DFT results

We ran HSE on LaMnSbO6 in P312 and found that its ΔHf is -2.21 eV per atom.
When Rh2 Si2 Zn1 in P4/mbm, no. 127 is calculated with r²SCAN, the ΔHf is -0.46 eV per atom.
We ran GGA-PBEsol on InGa3Al2P6 in P3m1 and found that its ΔHf is -0.41 eV per atom.
We ran r2SCAN+D3(BJ) on LaHgHfP3 in P21/m and found that its ΔHf is -0.98 eV per atom.
We ran MACE-MPA-0 (machine-learned potential) on stannite Cu₂ZnGeS₄ and found that its ΔHf is -0.45 eV per atom.
We ran SevenNet-0 (machine-learned potential) on Mo2 Te6 Ti1 in R3̄, no. 148 (remark: doubtful: it includes the strain energy of another functional's geometry) and found that its ΔHf is -0.46 eV per atom.
We ran DFT-LDA on Au3 Ge1 Sr2 in R3̄m, no. 166 (remark: doubtful: it includes the strain energy of another functional's geometry) and found that its ΔHf is -0.59 eV per atom.
We ran SevenNet-l3i5 (machine-learned potential) on BaPt2Sn2 in I4/mmm and found that its ΔHf is -0.77 eV per atom.
When C3 W1 Zr5 in P3m1, no. 156 is calculated with HSE, the ΔHf is -0.57 eV per atom.
We ran DFT-LDA on Au2HgSiSe4 in I-42m and found that its ΔHf is -0.11 eV per atom.
When Al1 Ga2 Sb3 in Pmm2, no. 25 is calculated with HSE (remark: doubtful: it includes the strain energy of another functional's geometry), the ΔHf is -0.26 eV per atom.
We ran PET-OMat-S (machine-learned potential) on Au2 Ca1 Ga1 Ge1 in I4mm, no. 107 and found that its ΔHf is -0.50 eV per atom.
Measurements on GaP (F-43m) find a formation enthalpy of -24.4 kcal/mol (sphalerite, 298 K, dissociation pressure). We ran HSE on zinc-blende GaP (remark: doubtful: it includes the strain energy of another functional's geometry) and found that its ΔHf is -0.51 eV per atom.
When Pd7Au in Fm-3m is calculated with PET-MAD-S 1.6 (machine-learned potential), the ΔHf is -0.01 eV per atom.
When Al2 Ge1 Ru2 in P3̄m1, no. 164 is calculated with GGA-PBEsol, the ΔHf is -0.38 eV per atom.
We ran SevenNet-0 (machine-learned potential) on Au2 Mg1 Sn1 Sr1 in I4̄m2, no. 119 and found that its ΔHf is -0.65 eV per atom.
When Ca1 Cl3 Cs1 in P4/mbm, no. 127 is calculated with MACE-MPA-0+D3(BJ) (machine-learned potential) (remark: doubtful), the ΔHf is -2.54 eV per atom.
We ran DFT-LDA on As2 Hg1 Na2 Rb2 in R3̄m, no. 166 and found that its ΔHf is -0.43 eV per atom.
We ran HSE on ordered SiSe₁.₅S₀.₅ in Fmm2, no. 42 and found that its ΔHf is 0.27 eV per atom.
We ran r²SCAN on H6 Li2 O1 S3 in Cm, no. 8 (remark: doubtful: it includes the strain energy of another functional's geometry) and found that its ΔHf is -0.66 eV per atom.
We ran PET-OMat-S (machine-learned potential) on Ag2 Ru1 Sc3 in P4/mmm, no. 123 and found that its ΔHf is -0.43 eV per atom.
When Ga3 Nb2 Pd3 in C222, no. 21 is calculated with OFR2, the ΔHf is -0.29 eV per atom.
When Ti3RuRh2 in P4/mmm is calculated with DFT-LDA, the ΔHf is -0.74 eV per atom.
When Ir3 Mo1 in P6₃/mmc, no. 194 is calculated with PET-OMat-S (machine-learned potential), the ΔHf is -0.36 eV per atom.
When Cu1 In5 Y1 in P4/mmm, no. 123 is calculated with SevenNet-l3i5 (machine-learned potential), the ΔHf is -0.23 eV per atom.
When Ir1 Pt5 in C2/m, no. 12 is calculated with r²SCAN, the ΔHf is 0.04 eV per atom.
When Ba1 Sn2 Te4 Tl2 in C2/m, no. 12 is calculated with DFT-LDA (remark: doubtful: it includes the strain energy of another functional's geometry), the ΔHf is -0.50 eV per atom.
When Al2 Cu1 Ni1 in P4/mmm, no. 123 is calculated with BEEF-vdW, the ΔHf is -0.43 eV per atom.
We ran r²SCAN on Co1 Ti5 in P4/mmm, no. 123 and found that its ΔHf is -0.10 eV per atom.
When Ce2 N2 Te1 in P3̄m1, no. 164 is calculated with RPA@r2SCAN, the ΔHf is -1.61 eV per atom.
When Rb3TaTeSePo2 in Cm is calculated with r2SCAN+D3(BJ)-ATM, the ΔHf is -0.93 eV per atom.
We ran r²SCAN on Cd5 Hg1 Se2 Te4 in C2, no. 5 and found that its ΔHf is -0.55 eV per atom.